Computed values

Task: estimate the GW (G₀W₀@r2SCAN) result for Ge replacing As in CsH6AsC2Se2 (space group C2/c, monoclinic) (1 in 4).
Answer: calculated energy of the lowest unoccupied state relative to the highest occupied state 2.825 eV

Q: What does hybrid DFT (HSE06) give for a neutral vacancy on the O sublattice (site 1 of 7) in Gd2CuS2Te2O14 (space group P-1, triclinic) (42-atom cell)?
A: The calculated energy of the lowest unoccupied state relative to the highest occupied state is 3.865 eV, the net magnetic moment of the simulation cell (spin only) is 30 μ_B and the largest local magnetic moment (spin contribution) is 6.946 μ_B.

Task: estimate the DFT-PBEsol result for a neutral vacancy on the Zn sublattice in cadmium zinc oxide CdZnO2 (space group I-42d, tetragonal) (32-atom cell) (remark: doubtful: the moment doesn't fit the electron count, so bands are partly filled on this k-mesh).
Answer: calculated energy of the lowest unoccupied state relative to the highest occupied state 0.000 eV

Q: What does B1WC give for Pt replacing Si in silicon(IV) sulfide (space group P2_1/c, monoclinic) (1 in 12)?
A: The calculated energy of the lowest unoccupied state relative to the highest occupied state is 1.767 eV.